Computed values

- model native oxide of W: a-WO₃, 4.1 OH nm⁻², reaction O-[C5H13O2Si]* + Ru(EtCp)2 → O-Ru(EtCp)* + [C5H13O2Si]EtCp (Ru(EtCp)2 = bis(ethylcyclopentadienyl)ruthenium) at a full inhibitor layer of trimethoxy(propyl)silane (bound by Si(nPr)(OMe)3 + H* → SiC5H13O2* + CH4O; 2.0 per nm²), 1.46 nm² slab cell, gas phase at 10 Pa: transition-state theory on optB88-vdW//r2SCAN+rVV10 (remark: not checked against measurements; a structure isn't fully relaxed; from a constrained structure, not a true saddle; one patch of a glass that a learned potential made; the final products' energy is unknown; with estimated vibrations) log10 of the net rate per site in s⁻¹, ignoring competing reactions (150 °C) -59.0, log10 of the net rate per site in s⁻¹, ignoring competing reactions (250 °C) -47.9, log10 of the net rate per site in s⁻¹, ignoring competing reactions (350 °C) -40.4
- OH-covered Cu₂O(100) (5.6 bridging OH per nm²), a model for native Cu oxide, reaction C3H9OSi* + H2O → C3H10OSi + OH* at a full inhibitor layer of (dimethylamino)trimethylsilane (bound by SiMe3(NMe2) + H* → SiC3H9* + C2H7N; 2.8 per nm²), 1.43 nm² slab cell, gas phase at 10 Pa: transition-state theory on HSE06-D3(BJ)//r2SCAN+rVV10 (remark: r2SCAN+rVV10 missed its lab check on layers' densities and losses; no saddle was found) log10 of the net rate per site in s⁻¹, ignoring competing reactions (150 °C) -8.2, log10 of the net rate per site in s⁻¹, ignoring competing reactions (250 °C) -6.2, log10 of the net rate per site in s⁻¹, ignoring competing reactions (350 °C) -4.8, log10 of the net rate per site in s⁻¹, ignoring competing reactions (450 °C) -3.8
- amorphous Si3N4 with 4.3 NH2 and 4.3 NH per nm², reaction [C2H3O2]* + Ti(NMe2)4 → NMe2* + [C2H3O2]Ti(NMe2)3 (Ti(NMe2)4 = tetrakis(dimethylamido)titanium) at a full inhibitor layer of acetic acid (bound by AcOH + NH2* → C2H3O2* + NH3; 4.3 per nm²), 1.16 nm² cell, gas at 10 Pa: transition-state theory on rev-vdW-DF2//r2SCAN+rVV10 (remark: not checked against measurements; its edge-sharing tetrahedra may be unusually reactive; one patch of a glass that a learned potential made; the slab has a lower form; with estimated vibrations) log10 of the net rate per site in s⁻¹, ignoring competing reactions (150 °C) -33.3, log10 of the net rate per site in s⁻¹, ignoring competing reactions (250 °C) -27.9, log10 of the net rate per site in s⁻¹, ignoring competing reactions (350 °C) -24.1
- pristine Cu(111), reaction RuO4 → RuO3* + O* at a full inhibitor layer of iodoethane (bound by EtI → C2H5* + I*; 2.7 per nm²), less one molecule per cell,, 1.48 nm² slab cell, gas phase at 10 Pa: transition-state theory on r2SCAN+rVV10 (remark: not checked against measurements; the product can fall back, so it assumes a further step that takes 1 s; with estimated vibrations) log10 of the net rate per site in s⁻¹, ignoring competing reactions (150 °C) -5.6, log10 of the net rate per site in s⁻¹, ignoring competing reactions (250 °C) -4.4, log10 of the net rate per site in s⁻¹, ignoring competing reactions (350 °C) -3.6
- amorphous Al2O3 with 7.2 OH per nm², reaction O-H* + SiHCl3 → O-SiHCl2* + HCl, 1.11 nm² cell, gas at 10 Pa: transition-state theory on r2SCAN+rVV10 (remark: this method missed its lab check on sticking probabilities; includes a surface proton's move; one patch of a glass that a learned potential made; other bonds change too; the slab has a lower form) log10 of the net rate per site in s⁻¹, ignoring competing reactions (150 °C) 4.3, log10 of the net rate per site in s⁻¹, ignoring competing reactions (250 °C) 4.3, log10 of the net rate per site in s⁻¹, ignoring competing reactions (350 °C) 4.2, log10 of the net rate per site in s⁻¹, ignoring competing reactions (450 °C) 4.2
- TiN(111) with θ(O) = 1 at the next N sites and θ(H) = 1/3 on top of the O, reaction O-[C5H13O2Si]* + MoO2Cl2 → O-MoO2Cl* + [C5H13O2Si]Cl at a full inhibitor layer of trimethoxy(propyl)silane (bound by Si(nPr)(OMe)3 + H* → SiC5H13O2* + CH4O; 1.8 per nm²), 1.62 nm² slab cell, gas phase at 10 Pa: transition-state theory on r2SCAN+rVV10 (remark: not checked against measurements; a surface atom is drawn up, over an unknown barrier; from a constrained structure, not a true saddle; other bonds change too; the adsorbed precursor is ionized, so this holds only at about one per cell; with estimated vibrations) log10 of the net rate per site in s⁻¹, ignoring competing reactions (250 °C) -1.6, log10 of the net rate per site in s⁻¹, ignoring competing reactions (400 °C) -1.2, log10 of the net rate per site in s⁻¹, ignoring competing reactions (550 °C) -1.1
- amorphous SiO₂ film surface with an areal OH density of 4.1/nm², reaction OH* + pyrrole → NC4H4* + H2O, 1.45 nm² slab cell, gas phase at 10 Pa: transition-state theory on HSE06-D3(BJ)//r2SCAN+rVV10 (remark: r2SCAN+rVV10 missed its lab check on sticking probabilities; an approximate top, which may be no true saddle; one patch of a glass that a learned potential made; the adsorbed and transition states count from slightly different forms of the surface; the slab has a lower form) log10 of the net rate per site in s⁻¹, ignoring competing reactions (150 °C) -9.8, log10 of the net rate per site in s⁻¹, ignoring competing reactions (250 °C) -8.0, log10 of the net rate per site in s⁻¹, ignoring competing reactions (350 °C) -6.8, log10 of the net rate per site in s⁻¹, ignoring competing reactions (450 °C) -5.8
- hydroxylated m-ZrO₂(-111) with 4.5 × 10¹⁴ bridging OH/cm², reaction C6H6N* + H2 → aniline + H* at a full inhibitor layer of aniline (bound by aniline + OH* → C6H6N* + H2O; 2.3 per nm²), 1.33 nm² slab cell, gas phase at 10 Pa: transition-state theory on rev-vdW-DF2//r2SCAN+rVV10 (remark: r2SCAN+rVV10 missed its lab check on layers' densities and losses; with estimated vibrations) log10 of the net rate per site in s⁻¹, ignoring competing reactions (150 °C) -12.3, log10 of the net rate per site in s⁻¹, ignoring competing reactions (250 °C) -8.5, log10 of the net rate per site in s⁻¹, ignoring competing reactions (350 °C) -5.9, log10 of the net rate per site in s⁻¹, ignoring competing reactions (450 °C) -4.2
- pristine Ir(111), reaction SiMe3(NMe2) → SiMe3* + NMe2* (SiMe3(NMe2) = (dimethylamino)trimethylsilane), 1.02 nm² slab cell, gas phase at 10 Pa: transition-state theory on optB88-vdW//r2SCAN+rVV10 (remark: r2SCAN+rVV10 missed its lab check on sticking probabilities; a structure isn't fully relaxed; the product can fall back, so it assumes a further step that takes 1 s; with estimated vibrations) log10 of the net rate per site in s⁻¹, ignoring competing reactions (150 °C) -2.5, log10 of the net rate per site in s⁻¹, ignoring competing reactions (250 °C) -2.8, log10 of the net rate per site in s⁻¹, ignoring competing reactions (350 °C) -4.6, log10 of the net rate per site in s⁻¹, ignoring competing reactions (450 °C) -6.1
- pristine W(110), reaction Hf(OtBu)4 → Hf(OtBu)3* + OtBu* (Hf(OtBu)4 = tetrakis(tert-butoxo)hafnium) at a full inhibitor layer of bis(dimethylamino)dimethylsilane (bound by SiMe2(NMe2)2 → SiC4H12N* + C2H6N*; 1.3 per nm²), 1.48 nm² slab cell, gas phase at 10 Pa: transition-state theory on optB88-vdW//r2SCAN+rVV10 (remark: not checked against measurements; from a constrained structure, not a true saddle; the final products' energy is unknown; the inhibitors move aside, over an unknown barrier; with estimated vibrations) log10 of the net rate per site in s⁻¹, ignoring competing reactions (150 °C) -32.6, log10 of the net rate per site in s⁻¹, ignoring competing reactions (250 °C) -27.8, log10 of the net rate per site in s⁻¹, ignoring competing reactions (350 °C) -24.5
- amorphous HfO₂ film surface with an areal OH density of 6.7/nm², reaction O-H* + HfCp(NMe2)3 → O-Hf(C5H5)(NMe2)2* + HNMe2 (HfCp(NMe2)3 = (cyclopentadienyl)tris(dimethylamido)hafnium) at a full inhibitor layer of (dimethylamino)trimethylsilane (bound by SiMe3(NMe2) + H* → SiC3H9* + C2H7N; 2.5 per nm²), 1.19 nm² slab cell, gas phase at 10 Pa: transition-state theory on optB88-vdW//r2SCAN+rVV10 (remark: not checked against measurements; a surface atom is drawn up, over an unknown barrier; an unconfirmed saddle; one patch of a glass that a learned potential made; other bonds change too; the separated products may be too high; with estimated vibrations) log10 of the net rate per site in s⁻¹, ignoring competing reactions (150 °C) -18.3, log10 of the net rate per site in s⁻¹, ignoring competing reactions (250 °C) -16.2, log10 of the net rate per site in s⁻¹, ignoring competing reactions (350 °C) -14.7
- pristine Mo(110), reaction MoO2Cl2 → MoO2Cl* + Cl* at a full inhibitor layer of bis(dimethylamino)dimethylsilane (bound by SiMe2(NMe2)2 → SiC6H17N2* + ½ H2; 2.0 per nm²), 1.54 nm² slab cell, gas phase at 10 Pa: transition-state theory on r2SCAN+rVV10 (remark: not checked against measurements; from a constrained structure, not a true saddle; the adsorbed precursor is ionized, so this holds only at about one per cell; the inhibitors move aside, over an unknown barrier; the top may be a constrained point on the way into the layer; with estimated vibrations) log10 of the net rate per site in s⁻¹, ignoring competing reactions (250 °C) 4.2, log10 of the net rate per site in s⁻¹, ignoring competing reactions (400 °C) 4.2, log10 of the net rate per site in s⁻¹, ignoring competing reactions (550 °C) 4.1
- pristine Ru(0001), reaction [C5H6O2]H* + HfCp(NMe2)3 → [C5H6O2]Hf(C5H5)(NMe2)2* + HNMe2 (HfCp(NMe2)3 = (cyclopentadienyl)tris(dimethylamido)hafnium) at a full inhibitor layer of acetylacetone (enol) (bound by Hacac → C5H7O2* + ½ H2; 2.5 per nm²), less one molecule per cell,, 1.57 nm² slab cell, gas phase at 10 Pa: transition-state theory on rev-vdW-DF2//r2SCAN+rVV10 (remark: not checked against measurements; with estimated vibrations) log10 of the net rate per site in s⁻¹, ignoring competing reactions (150 °C) 2.1, log10 of the net rate per site in s⁻¹, ignoring competing reactions (250 °C) 0.3, log10 of the net rate per site in s⁻¹, ignoring competing reactions (350 °C) -0.8
- amorphous Si₂N₂O with surface coverages of 1.7 nm⁻² for NH₂, 3.4 nm⁻² for OH and 3.4 nm⁻² for NH, reaction N-H* + HfCp(NMe2)3 → N-Hf(C5H5)(NMe2)2* + HNMe2 (HfCp(NMe2)3 = (cyclopentadienyl)tris(dimethylamido)hafnium), 1.18 nm² slab cell, gas phase at 10 Pa: transition-state theory on HSE06-D3(BJ)//r2SCAN+rVV10 (remark: r2SCAN+rVV10 missed its lab check on sticking probabilities; a lower path may exist; its edge-sharing tetrahedra may be unusually reactive; one patch of a glass that a learned potential made; the slab has a lower form; with estimated vibrations) log10 of the net rate per site in s⁻¹, ignoring competing reactions (150 °C) 1.5, log10 of the net rate per site in s⁻¹, ignoring competing reactions (250 °C) 0.6, log10 of the net rate per site in s⁻¹, ignoring competing reactions (350 °C) 0.1, log10 of the net rate per site in s⁻¹, ignoring competing reactions (450 °C) -0.3
- clean (010) surface of orthorhombic NiSi (Pnma, b < a and b < c), reaction MoCl5 → MoCl4* + Cl* at a full inhibitor layer of aniline (bound by aniline → C6H6N* + H*; 2.7 per nm²), less one molecule per cell,, 1.13 nm² slab cell, gas phase at 10 Pa: transition-state theory on optB88-vdW//r2SCAN+rVV10 (remark: not checked against measurements; an upper limit; other bonds change too; the slab has a lower form; with estimated vibrations) log10 of the net rate per site in s⁻¹, ignoring competing reactions (250 °C) 4.1, log10 of the net rate per site in s⁻¹, ignoring competing reactions (400 °C) 4.1, log10 of the net rate per site in s⁻¹, ignoring competing reactions (550 °C) 4.0
- amorphous TiO₂ film surface with an areal OH density of 4.1/nm², reaction O-H* + Ru(EtCp)2 → O-Ru(EtCp)* + EtCpH (Ru(EtCp)2 = bis(ethylcyclopentadienyl)ruthenium) at a full inhibitor layer of acetylacetone (enol) (bound by Hacac + OH* → C5H7O2* + H2O; 2.0 per nm²), less one molecule per cell,, 1.46 nm² slab cell, gas phase at 10 Pa: transition-state theory on ωB97M-V//r2SCAN+rVV10 (remark: not checked against measurements; one patch of a glass that a learned potential made; with estimated vibrations) log10 of the net rate per site in s⁻¹, ignoring competing reactions (150 °C) -24.1, log10 of the net rate per site in s⁻¹, ignoring competing reactions (250 °C) -19.8, log10 of the net rate per site in s⁻¹, ignoring competing reactions (350 °C) -16.9